DFT results

Task: estimate the DFT-PBEsol result for the band of the symmetric Si-C stretch of CH3 bonded to Si (mixed with the symmetric Si-N stretch of NH bonded to two Si; 2 modes per cell) at the reacting site after the step N-H* + SiMe3(NMe2) → N-SiMe2(NMe2)* + CH4 on β-Si3N4(0001) surface terminated with 6.0 NH2 and 6.0 NH per nm² (1.5 nm² cell) (remark: the product may have lower forms).
Answer: mean length of the stretching bonds 1.876 Å

Task: estimate the DD-PBE0 on HSE06 geometries result for an aluminum monovacancy next to a sulfur-for-nitrogen substitution (V_Al–S_N) in wurtzite AlN (charge -1, spin 1/2, about C1 symmetry, nucleus: Al with 3 N at 1.86 to 1.88 Å and 1 S at 2.23 Å, 5.16 Å from the atom with the most spin).
Answer: quadrupole coupling eQVzz/h of ²⁷Al 8.08 MHz and net spin on the atom (in its Voronoi cell) 0.009 electrons

Q: What does DFT-r2SCAN give for O2 as a molecular interstitial in an amorphous oxide with cation composition In:Ga = 1:5 (mean over sites beside voids, Fermi level at the conduction band minimum, against O2 gas) (remark: a learned potential made the glass; not checked against measurements, and a related check on crystals missed; without dispersion)?
A: The formation energy (charge 0) is 0.64 eV, the formation energy (charge -1) is -0.19 eV and the formation energy (charge -2) is -0.71 eV.

Q: What does r2SCAN+rVV10 give for Ag/Zn(0001) (single adatom)?
A: The distance to the nearest Zn atom (at its lowest site) is 2.60 Å, the height above the clean surface's outermost atom (at its lowest site) is 2.22 Å, the Bader charge (at its lowest site) is -0.17 e, the magnitude of its Hirshfeld spin moment (at its lowest site) is 0.00 μB and the energy in the hcp hollow less that in the fcc hollow is 0.005 eV.

Task: estimate the rev-vdW-DF2 result for AlHF2* on Al/Ru-terminated RuAl(110) (remark: this method missed its lab check on binding energies).
Answer: harmonic free energy of adsorption at 10 Pa (200 °C) -1.43 eV, harmonic free energy of adsorption at 10 Pa (300 °C) -1.17 eV and harmonic free energy of adsorption at 10 Pa (400 °C) -0.92 eV

Task: estimate the rev-vdW-DF2 result for the dissociation of adsorbed cyclo[C(CH)CHCHCHCH] into adsorbed cyclo[C(C)CHCHCHCH] and adsorbed H on the Si-terminated (210) surface of HfSi (cell axes ordered b < c < a) (remark: this method missed its lab check).
Answer: activation barrier from the adsorbed reactant 0.80 eV

Q: What does DFT-HSE06 give for C at an interstitial site near the interface between (1-100)-oriented 4H-SiC and its SiO2 overlayer (0.6 Å into the amorphous SiO2 from interface 2, bonded to 1 C + 1 O at charge +2, bonded to 1 C + 2 Si at charge -2) (remark: one site in one model; not converged with the cell's size; this method missed its lab check)?
A: The effective correlation energy U (charge -1) is 0.45 eV.

Q: What does DFT-HSE06 give for vacancy-compensated Y-doped Hf0.75Zr0.25O2 (monoclinic, P21/c) with 12.5% Y on cation sites and 3.12% vacancies on O sites (stress-free, one quasi-random Hf21Zr7Y4O62 cell) (remark: not checked against measurements)?
A: The shortest edge of the pseudocubic cell is 5.177 Å, the middle edge of the pseudocubic cell is 5.202 Å and the longest edge of the pseudocubic cell is 5.330 Å.

Q: What does r2SCAN+rVV10 give for a surface Zn atom (bonded to 2 O and 2 F, and to O of the adsorbate; 2.6 Å below the adsorbate-free surface's top heavy atom) beside reacted hexafluoroacetylacetone (enol) (split into C5HF6O2 (on Zn) and H (on O)) on fluorinated w-ZnO(10-10), 11.9 F nm⁻² (coverage 0.75 per nm²) (remark: the surface is metastable, as it has a lower form; other products may be lower)?
A: The shortest bond length Zn-O is 1.95 Å, the longest bond length Zn-O is 2.00 Å, the shortest bond length Zn-F is 1.97 Å, the longest bond length Zn-F is 2.00 Å and the bond length Zn-O (to the adsorbate) is 2.19 Å.

Task: estimate the r2SCAN+rVV10 result for antipolar orthorhombic (Pbca) Hf0.5Zr0.5O2 with La on 12.5% of the cation sites and compensating vacancies on 3.12% of the O sites (clamped to the polar phase's (111) plane at -2% biaxial strain, in its own lowest orientation, one quasi-random Hf14Zr14La4O62 cell) (remark: not checked against measurements).
Answer: shortest edge of the pseudocubic cell 5.038 Å, middle edge of the pseudocubic cell 5.142 Å and longest edge of the pseudocubic cell 5.260 Å

Q: What does PBEsol on HSE06 geometries give for fluorine in an interstitial position next to a chlorine-for-carbon substitution (F_i–Cl_C) in 4H-CSi (4H polytype, charge +1, spin 1/2, on the hexagonal site of C, about C1 symmetry, nucleus: F with 1 Si at 1.75 Å, part of the defect, 2.81 Å from the atom with the most spin)?
A: The net spin on the atom (in its Voronoi cell) is 0.006 electrons.

Q: What does r2SCAN+rVV10 give for the etch step (*Ge)(*GeH)2GeH + Cl2(g) → (*Ge)(*GeH)GeHCl + *GeHCl (Cl2 breaking the Ge-Ge chain bond) on Ge(110) with a single hydrogen atom chemisorbed on each first-layer germanium atom (1.36 nm² cell) (remark: its k-points omit Γ, so the gap may be too wide)?
A: The highest occupied level of the slab (before the step, relative to vacuum) is -4.97 eV, the lowest unoccupied level of the slab (before the step, relative to vacuum) is -2.85 eV, the highest occupied level of the slab (after the step, with any gaseous product gone, relative to vacuum) is -5.34 eV and the lowest unoccupied level of the slab (after the step, with any gaseous product gone, relative to vacuum) is -3.35 eV.

Q: What does RPBE//rev-vdW-DF2 give for the reaction Ru(C2H5)Cp(CO)2* → RuCp(CO)2* + C2H5* on Ru(0001) precovered with 7.5 CO per nm² (1.59 nm² cell)?
A: The energy of the transition state relative to the gas-phase reactant is 2.34 eV and the energy of the transition state less that on the clean surface, both relative to the gas is 2.04 eV.

Task: estimate the optB88-vdW//rev-vdW-DF2 result for the reaction Rh(CH2CHCHCH2)(Cp)* → Rh(Cp)* + CH2CHCHCH2* on Rh(100) (remark: this method puts whole depositions too far uphill; an adsorbate's ring lies on the surface, and has nearly left its metal).
Answer: reaction energy (each species adsorbed separately) -0.63 eV

Q: What does harmonic transition-state theory on RPBE//rev-vdW-DF2 give for the reaction AlH(Me-amd)* → AlH* + Me-amd* on Al/Cu-terminated θ-CuAl2(101) (Me-amd: N,N'-dimethylacetamidinate)?
A: The log10 of the forward rate constant in s⁻¹ (200 °C) is 1.6, the log10 of the forward rate constant in s⁻¹ (300 °C) is 3.3, the log10 of the forward rate constant in s⁻¹ (400 °C) is 4.5 and the log10 of the backward rate constant in s⁻¹ (300 °C, per site at unit coverages) is 5.4.

Task: estimate the PBEsol + harmonic transition-state theory on rescaled r2SCAN geometries and vibrations result for diffusion of interstitial oxygen in NbSi2 [No. 180] (in the fastest direction, within the (001) plane, under 1 bar of O2, as if the solution stayed dilute and no compound formed) (remark: not checked against measurements; reaching this path from the most stable site may cost more).
Answer: log10 of the permeability in atoms/(m s) (400 °C) 16.2 and log10 of the permeability in atoms/(m s) (800 °C) 16.6

Q: What does harmonic transition-state theory on r2SCAN+rVV10//rev-vdW-DF2 give for the reaction Ni(Me-amd)* → Ni* + Me-amd* on Si-terminated NiSi2(111) precovered with 5.2 Cl per nm² (1.15 nm² cell, Me-amd: N,N'-dimethylacetamidinate) (remark: the same calculation in rev-vdW-DF2 missed its lab check on clean surfaces' barriers)?
A: The log10 of the forward rate constant in s⁻¹ (200 °C) is -5.4, the log10 of the forward rate constant in s⁻¹ (300 °C) is -2.2, the log10 of the forward rate constant in s⁻¹ (400 °C) is 0.0 and the log10 of the backward rate constant in s⁻¹ (300 °C, per site at unit coverages) is -3.9.

Task: estimate the vdW-DF2 result for atomic N adsorbed on bare tetragonal W2N(001), of the β-Mo2N type (coverage 0.68 per nm²) (remark: the same calculation in r2SCAN+rVV10 missed its lab check; the clean slab has a lower form in this method; the surface is metastable, as it has a lower form).
Answer: adsorption energy (negative if bound) -5.81 eV and adsorption energy (against half a free N2 molecule) -0.69 eV

Q: What does transition-state theory on r2SCAN+rVV10 give for the etch step *Y + *OH + HF(g) → *Y-F + H2O(g) (HF turning OH into H2O; once the site has reacted with 1 HF) on bare bixbyite Y2O3(111) (1.94 nm² cell) (remark: not checked against measurements; a higher saddle may lie on the way; the barrier may be largely the molecule's release from another site)?
A: The log10 of the rate of crossing the barrier in s⁻¹ (from the gas at 1 Torr, per free site, 600 °C) is 3.7, the log10 of the rate constant of crossing the barrier in s⁻¹ (from the adsorbed state, 25 °C) is -4.4, the log10 of the rate constant of crossing the barrier in s⁻¹ (from the adsorbed state, 250 °C) is 3.2 and the log10 of the rate constant of crossing the barrier in s⁻¹ (from the adsorbed state, 600 °C) is 7.2.

Task: estimate the optB86b-vdW on r2SCAN geometries result for Sc migration by the vacancy mechanism in W [Im-3m] (on W's site, paired with a vacancy of W) (remark: not checked against measurements).
Answer: migration barrier (in all three dimensions) 1.73 eV, top of the highest hop in which the guest moves (above the lowest guest-vacancy pair) 0.87 eV and solute-vacancy binding energy (positive if they attract) 0.02 eV

Task: estimate the DFT-r2SCAN result for Hf0.5Zr0.5O2:(Ga,P) in the polar Pca2₁ phase, on 6.25% and 6.25% of cation sites respectively (stress-free, one quasi-random Hf14Zr14Ga2P2O64 cell) (remark: not checked against measurements).
Answer: Hill bulk modulus 161 GPa and Hill shear modulus 76 GPa

Task: estimate the r2SCAN with half a core hole result for an O atom (neighbours Ga at 1.84 Å (which has 4 O), Zn at 2.00 Å (4 O), In at 2.25 Å (6 O)) in amorphous In-Ga-Zn oxide (In:Ga:Zn = 3:1:2) (defect-free, quenched sample 5, 1 eV broadening, energy scale calibrated to ZnO's measured peak) (remark: not checked against measurements; a learned potential made the glass).
Answer: peak cross-section of the O K-edge absorption (1st of 2 peaks) 1.26 Mb and peak cross-section of the O K-edge absorption (2nd of 2 peaks) 0.89 Mb

Task: estimate the ωB97M-V/SMD//B3LYP-D4 result for Si-Br cleavage in SiH2(SiH3)-Br by F⁻ (halogen-etched Si cluster model, aqueous) (3 further explicit waters, etchant at 1 mol/L, associative path) (remark: this method missed its lab check; no saddle was found, so a constrained structure stands in for it).
Answer: Gibbs energy of the second transition state relative to the separated reactants (Si-Br breaks, 25 °C) -34.5 kJ/mol

Task: estimate the DFT-PBEsol result for a 3-atom Pd cluster on bare RuO2(110) (lowest flat-lying form) (remark: the slab's magnetism may be an artefact).
Answer: shortest Pd-Pd distance within the cluster 2.57 Å, shortest distance to a surface O atom 2.01 Å, net Bader charge on the cluster 0.71 e, net Hirshfeld spin moment on the cluster 0.3 μB and adhesion energy against the free cluster frozen in this shape (positive if bound) 5.12 eV